At the PBEsol on HSE06 geometries level, Tc(Ti) in rutile titania (charge +2, spin 1/2, about C2 symmetry, nucleus: Ti with 6 O at 1.93 to 2.07 Å, 3.63 Å from the atom with the most spin, mean of 4 alike) (remark: not checked against measurements) shows a quadrupole coupling constant eQV_zz/h for titanium-47 of -19.9 MHz.